First-principles data

With TASK, we obtain for V_C near the interface of SiO₂ on the 4H polytype of SiC, (1-100) face (4H-SiC, 0.2 Å in from interface 2, bonding 1 O + 3 Si) (remark: one site in one model; the defect moves or rebonds away from this site; includes a wider rearrangement of the stack; the same calculation in HSE06 missed its lab check) an effective correlation energy U_eff at charge state +1 of 0.12 eV, an effective correlation energy U_eff at charge state 0 of 4.08 eV and an effective correlation energy U_eff at charge state -1 of -0.72 eV.